Simulation summary

Task: estimate the DFT-r2SCAN result for PdCo₃ (space group P6₃/mmc).
Answer: average partial charge on cobalt by Bader partitioning 0.20 e and average partial charge on palladium by Bader partitioning -0.60 e

Task: estimate the DFT-r2SCAN result for Au₄Pd₄Ti (space group I4/mmm).
Answer: average partial charge on titanium by Bader partitioning 1.65 e, average partial charge on palladium by Bader partitioning -0.18 e and average partial charge on gold by Bader partitioning -0.23 e

Q: What does r2SCAN+U give for Sr2UZrO6 (space group P21/c)?
A: The average partial charge on strontium by Bader partitioning is 1.61 e, the average partial charge on uranium by Bader partitioning is 2.52 e, the average partial charge on zirconium by Bader partitioning is 2.65 e and the average partial charge on oxygen by Bader partitioning is -1.40 e.

Q: What does DFT-r2SCAN give for IrTbGe₂ (space group Immm)?
A: The average partial charge on terbium by Bader partitioning is 1.64 e, the average partial charge on iridium by Bader partitioning is -1.36 e and the average partial charge on germanium by Bader partitioning is -0.14 e.

Q: What does r2SCAN+rVV10 give for C10H16MgO14 (space group P2/m)?
A: The average partial charge on magnesium by Bader partitioning is 1.78 e, the average partial charge on hydrogen by Bader partitioning is 0.58 e, the average partial charge on carbon by Bader partitioning is 0.68 e and the average partial charge on oxygen by Bader partitioning is -1.27 e.

Q: What does r2SCAN+rVV10 give for Np₃TlLi₂Se₆ (space group C2/m)?
A: The average partial charge on lithium by Bader partitioning is 0.92 e, the average partial charge on thallium by Bader partitioning is 0.50 e, the average partial charge on neptunium by Bader partitioning is 1.77 e and the average partial charge on selenium by Bader partitioning is -1.27 e.

Task: estimate the DFT-r2SCAN result for Mg2Pd3Au2 (space group C2/m).
Answer: average partial charge on magnesium by Bader partitioning 1.62 e, average partial charge on palladium by Bader partitioning -0.50 e and average partial charge on gold by Bader partitioning -0.87 e

Task: estimate the r2SCAN+U result for MoCa₂O₄ (space group Pbca).
Answer: average partial charge on calcium by Bader partitioning 1.58 e, average partial charge on molybdenum by Bader partitioning 2.31 e and average partial charge on oxygen by Bader partitioning -1.37 e

Task: estimate the r2SCAN+rVV10 result for PaTl₂Cl₇ (space group C2/c).
Answer: average partial charge on thallium by Bader partitioning 0.80 e, average partial charge on protactinium by Bader partitioning 2.67 e and average partial charge on chlorine by Bader partitioning -0.61 e

Task: estimate the DFT-r2SCAN result for IrCoY₂ (space group Fm3̄m).
Answer: average partial charge on yttrium by Bader partitioning 1.58 e, average partial charge on cobalt by Bader partitioning -0.87 e and average partial charge on iridium by Bader partitioning -2.29 e

Q: What does DFT-r2SCAN give for U₃InLi₃Se₈ (space group R3̄m)?
A: The average partial charge on lithium by Bader partitioning is 0.91 e, the average partial charge on indium by Bader partitioning is 1.21 e, the average partial charge on uranium by Bader partitioning is 1.89 e and the average partial charge on selenium by Bader partitioning is -1.20 e.

Task: estimate the r2SCAN+rVV10 result for SnBa₄TeBr₂ (space group P2/m).
Answer: average partial charge on barium by Bader partitioning 1.32 e, average partial charge on tin by Bader partitioning -2.06 e, average partial charge on tellurium by Bader partitioning -1.43 e and average partial charge on bromine by Bader partitioning -0.89 e

Task: estimate the DFT-r2SCAN result for TiAlMgS₄ (space group Imma).
Answer: average partial charge on magnesium by Bader partitioning 1.68 e, average partial charge on aluminum by Bader partitioning 2.36 e, average partial charge on titanium by Bader partitioning 1.75 e and average partial charge on sulfur by Bader partitioning -1.45 e

Task: estimate the DFT-r2SCAN result for IrMn₄V₅ (space group P4/mmm).
Answer: average partial charge on vanadium by Bader partitioning 0.72 e, average partial charge on manganese by Bader partitioning -0.55 e and average partial charge on iridium by Bader partitioning -1.42 e

Task: estimate the DFT-r2SCAN result for CeLi₂F₆ (space group P3̄1m).
Answer: average partial charge on lithium by Bader partitioning 0.92 e, average partial charge on cerium by Bader partitioning 2.67 e and average partial charge on fluorine by Bader partitioning -0.75 e

Task: estimate the r2SCAN+U result for Mo₂NiK₂O₈ (space group Cmce).
Answer: average partial charge on potassium by Bader partitioning 0.89 e, average partial charge on nickel by Bader partitioning 1.43 e, average partial charge on molybdenum by Bader partitioning 2.74 e and average partial charge on oxygen by Bader partitioning -1.09 e

Task: estimate the DFT-r2SCAN result for Ru₂LaPN (space group Cmcm).
Answer: average partial charge on lanthanum by Bader partitioning 1.67 e, average partial charge on ruthenium by Bader partitioning 0.12 e, average partial charge on phosphorus by Bader partitioning -0.55 e and average partial charge on nitrogen by Bader partitioning -1.36 e

Q: What does DFT-r2SCAN give for Zr2NiC (space group Cmcm)?
A: The average partial charge on zirconium by Bader partitioning is 1.71 e, the average partial charge on nickel by Bader partitioning is -1.31 e and the average partial charge on carbon by Bader partitioning is -2.12 e.

Q: What does r2SCAN+rVV10 give for K₂SeCl₄ (space group I4/mmm)?
A: The average partial charge on potassium by Bader partitioning is 0.87 e, the average partial charge on selenium by Bader partitioning is 0.59 e and the average partial charge on chlorine by Bader partitioning is -0.58 e.

Q: What does DFT-r2SCAN give for Co₅MnSc₂B₂ (space group P4/mbm)?
A: The average partial charge on scandium by Bader partitioning is 1.54 e, the average partial charge on manganese by Bader partitioning is 0.37 e, the average partial charge on cobalt by Bader partitioning is -0.45 e and the average partial charge on boron by Bader partitioning is -0.60 e.

Q: What does DFT-r2SCAN give for Mn₂RuC₆N₆ (space group P3̄1m)?
A: The average partial charge on manganese by Bader partitioning is 1.58 e, the average partial charge on ruthenium by Bader partitioning is 1.11 e, the average partial charge on carbon by Bader partitioning is 0.88 e and the average partial charge on nitrogen by Bader partitioning is -1.59 e.

Q: What does DFT-r2SCAN give for BiGaNi₂Zr₂ (space group I4̄2d)?
A: The average partial charge on zirconium by Bader partitioning is 1.55 e, the average partial charge on nickel by Bader partitioning is -1.08 e, the average partial charge on gallium by Bader partitioning is -0.34 e and the average partial charge on bismuth by Bader partitioning is -0.61 e.

Task: estimate the r2SCAN+U result for CuTlPO₄ (space group C2/c).
Answer: average partial charge on thallium by Bader partitioning 0.82 e, average partial charge on copper by Bader partitioning 1.25 e, average partial charge on phosphorus by Bader partitioning 3.85 e and average partial charge on oxygen by Bader partitioning -1.48 e

Q: What does DFT-r2SCAN give for BaCu3InS4 (space group Ama2)?
A: The average partial charge on barium by Bader partitioning is 1.49 e, the average partial charge on copper by Bader partitioning is 0.44 e, the average partial charge on indium by Bader partitioning is 1.31 e and the average partial charge on sulfur by Bader partitioning is -1.03 e.

Q: What does DFT-r2SCAN give for Sn₇Mn₂Sr₃ (space group Cmmm)?
A: The average partial charge on strontium by Bader partitioning is 1.37 e, the average partial charge on manganese by Bader partitioning is 0.25 e and the average partial charge on tin by Bader partitioning is -0.66 e.

Task: estimate the DFT-r2SCAN result for TiP₂O₇ (space group C2/c).
Answer: average partial charge on titanium by Bader partitioning 2.48 e, average partial charge on phosphorus by Bader partitioning 3.90 e and average partial charge on oxygen by Bader partitioning -1.47 e

Q: What does r2SCAN+rVV10 give for GaCa₃P (space group Pnma)?
A: The average partial charge on calcium by Bader partitioning is 1.35 e, the average partial charge on gallium by Bader partitioning is -1.89 e and the average partial charge on phosphorus by Bader partitioning is -2.15 e.

Q: What does DFT-r2SCAN give for Ir₂EuBa₃O₉ (space group C2/c)?
A: The average partial charge on barium by Bader partitioning is 1.61 e, the average partial charge on europium by Bader partitioning is 1.97 e, the average partial charge on iridium by Bader partitioning is 1.83 e and the average partial charge on oxygen by Bader partitioning is -1.16 e.

Task: estimate the DFT-r2SCAN result for CuLi₄H₅ (space group R3̄m).
Answer: average partial charge on lithium by Bader partitioning 0.87 e, average partial charge on copper by Bader partitioning 0.33 e and average partial charge on hydrogen by Bader partitioning -0.76 e

Task: estimate the DFT-r2SCAN result for Ga₃AgZr₂ (space group Cm).
Answer: average partial charge on zirconium by Bader partitioning 1.38 e, average partial charge on silver by Bader partitioning -0.88 e and average partial charge on gallium by Bader partitioning -0.62 e

Task: estimate the DFT-r2SCAN result for PdRh₂MgB (space group P4/mmm).
Answer: average partial charge on magnesium by Bader partitioning 1.62 e, average partial charge on rhodium by Bader partitioning -0.57 e, average partial charge on palladium by Bader partitioning -0.52 e and average partial charge on boron by Bader partitioning 0.04 e

Q: What does DFT-r2SCAN give for LiSrAmTeO6 (space group Pc)?
A: The average partial charge on lithium by Bader partitioning is 0.91 e, the average partial charge on strontium by Bader partitioning is 1.63 e, the average partial charge on americium by Bader partitioning is 2.13 e, the average partial charge on tellurium by Bader partitioning is 3.38 e and the average partial charge on oxygen by Bader partitioning is -1.34 e.